Calculated properties

Calculations on a vanadium-for-silicon substitution paired with a fluorine interstitial in 4H-carborundum [P6$_{3}$mc, no. 186] (4H polytype, charge -1, spin 1/2, on the hexagonal site of Si, about Cs symmetry, nucleus: V with 1 F at 1.89 Å and 4 C at 1.99 to 2.03 Å, part of the defect and with the most spin) with HSE06 (remark: not checked against measurements; a mean over unlike nuclei or directions; the sign means little, as η is near 1) yield a quadrupole coupling eQVzz/h of ⁵¹V of -10.6 MHz and a field-gradient asymmetry η of 0.94.